DFT results

compound, system, method, remark, Fermi-level-independent charge state in the band gap of amorphous HfO2 [e]
La-on-Hf substitutional defect near the amorphous HfO2/amorphous SiO2 heterointerface, "0.4 Å from interface 2 in a-SiO2, coordinated by 7 O", HISS, one site in one model; shallow levels aren't counted, -1